K2Sb(SO4)F3 (space group P212121) by r2SCAN shifted to the HSE06 gap => direct absorption onset at α = 1 μm⁻¹ 6.28 eV, calculated blueshift of the absorption onset from the bandgap 0.03 eV, direct absorption onset at α = 10 μm⁻¹ 6.28 eV, absorption coefficient at 589 nm from direct transitions 0.00 per μm, ideal solar cell efficiency for a 0.5 μm thick absorber with direct absorption only 0.0 %
Ca2MnN3 (calcium manganese nitride) (space group P-1, #2) by r²SCAN => effective mass of electrons (16° from the normal to the a–c plane) 1.1 m_e, effective electron mass at 12° to the [101] direction 3.6 m_e, effective electron mass at 16° to the [10−1] direction 10 m_e
Hf-Pd-In compound Hf2Pd2In (space group P4/mbm, #127) by r²SCAN => volume 19 Å^3/atom
Sc4Ni13C4 (space group Cmmm) by r²SCAN => mean atoms-in-molecules (AIM) charge on Sc 1.65 e, mean atoms-in-molecules (AIM) charge on Ni -0.21 e, mean atoms-in-molecules (AIM) charge on C -0.97 e